Computed values

AlMg (10$\bar{1}$0) surface [R$\bar{3}$m], 4.4-Å-thick slab
functional: DFT (PBEsol)
density of states within about 0.2 eV of the Fermi energy: 0.420 states/eV per atom

Sn4GeSi3 [Pm], Sb substituting for Sn (next to 1 Ge and 3 Si), 12.5% Sb
functional: DFT (PBE)
density of states within about 0.4 eV of the Fermi energy: 0.213 states/eV per atom

BiSbTe$_{3}$, 2D sheet
functional: DFT (PBEsol)
VBM depth below vacuum: 5.15 eV

TiHfO$_{4}$ [I$\bar{4}$m2]
functional: hybrid DFT (HSE06)
remark: doubtful: it includes the strain energy of another functional's geometry
ΔE$_{mix}$ vs. I41/amd TiO$_{2}$ and I41/amd HfO$_{2}$: 26.53 meV/atom

ZrMoS4 [P-6m2]
functional: optB86b-vdW
density of states within about 0.4 eV of the Fermi energy: 0.198 states/eV per atom

InMg$_{4}$Sb [R$\bar{3}$m], Ga$_\text{Sb}$ defect, sublattice concentration 1/4
functional: DFT (PBEsol)
density of states within about 0.4 eV of the Fermi energy: 0.251 states/eV per atom

AlY$_{2}$Sc$_{3}$N$_{6}$ [C2]
functional: DFT (PBE)
D$_{calc}$: 4.788 g/cm³
mean distance to the closest neighbouring atom: 2.178 Å
a-axis length: 5.597 Å
lattice parameter b: 9.909 Å
lattice parameter c: 5.579 Å
∠(a, c) of the conventional cell: 108.2 deg

TaWS4 [P-6m2], Cr substituting for W, 1 in 4
functional: PET-OMat-S (machine-learned potential)
remark: doubtful: it includes the strain energy of another functional's geometry
substitution energy E$_{sub}$: 0.77 eV

Ti$_{5}$HfN$_{6}$ (100) surface [C2/m], 13.6-Å-thick slab
functional: DFT (PBEsol)
calculated bandgap energy: 0.00 eV

quaternary Heusler AlCoFeV (110) surface, 4.0-Å-thick slab
functional: DFT (PBEsol)
density of states within about 0.2 eV of the Fermi energy: 0.903 states/eV per atom
largest atomic spin magnetic moment: 0.002 μB

ScBSe$_{3}$ [I$\bar{4}$m2]
functional: DFT (LDA)
C$_{33}$: 171.7 GPa
C$_{44}$: 28.30 GPa
Poisson's ratio (Voigt–Reuss–Hill average): 0.287
aggregate compressional wave velocity V$_{P}$: 5.478 km/s
v$_{t}$ (polycrystal): 2.992 km/s
elastic Debye temperature θ$_{D}$: 369.4 K

Sn$_{4}$S$_{5}$Se$_{3}$ [Pm], 2D sheet, layer count 1
functional: PBE+D3(BJ)
mean distance to the closest neighbouring atom: 2.614 Å
distance between the outermost atomic planes: 3.405 Å
a-axis length: 3.723 Å
lattice parameter b: 12.85 Å

Nb$_{5}$Te$_{2}$S$_{2}$ [C2/m]
functional: PET-OMat-S (machine-learned potential)
B$_{0}$: 106 GPa

PdTe$_{2}$, slab model of the (10$\bar{1}$0) surface, ~11 Å thick
functional: PW91
remark: doubtful
density of states within about 0.2 eV of the Fermi energy: 0.320 states/eV per atom

Al$_{2}$GaCaAs (11$\bar{2}$0) surface [P3m1], 8.5-Å-thick slab
functional: DFT (PBE)
surface energy σ: 0.60 J/m2

Ca$_{6}$SiCO$_{2}$ [Fm$\bar{3}$m]
functional: DFT (PBEsol)
formation energy: -1.24 eV per atom

HfZr3Se8 [P-3m1]
functional: rSCAN
remark: doubtful: it includes the strain energy of another functional's geometry
ΔE$_{mix}$ vs. P$\bar{3}$m1 HfSe$_{2}$ and P$\bar{3}$m1 ZrSe$_{2}$: 0.049 meV/atom

Cs2NaFeF6 [Fm-3m], (110) surface, 12.3 Å film
functional: DFT (PBEsol)
VBM depth below vacuum: 5.70 eV

ZrHfN$_{2}$ [P4/mmm], C$_\text{N}$ defect (next to 2 Hf and 4 Zr), sublattice concentration 1/16
functional: PET-MAD-S 1.6 (machine-learned potential)
substitution energy E$_{sub}$: 1.30 eV

Bi$_{2}$Sb$_{2}$SeTe$_{5}$ [Pm]
functional: HSE06@PBE
calculated lowest direct bandgap: 0.632 eV

AlGaTlP$_{3}$ (010) surface [Imm2], 4.0-Å-thick slab
functional: DFT (LDA)
EA: 4.06 eV

InGa2AlO6 [R3]
functional: mBJ
calculated largest gap near E$_{F}$: 4.616 eV
calculated ε(lowest unoccupied) − ε(highest occupied): 4.616 eV

BiIn [P4/nmm]
functional: DFT (LDA)
remark: doubtful
density of states within about 0.2 eV of the Fermi energy: 0.268 states/eV per atom

H$_{2}$NiO$_{2}$ [P$\bar{3}$m1], 2D sheet, number of layers: 2
functional: rev-vdW-DF2
EA: 1.76 eV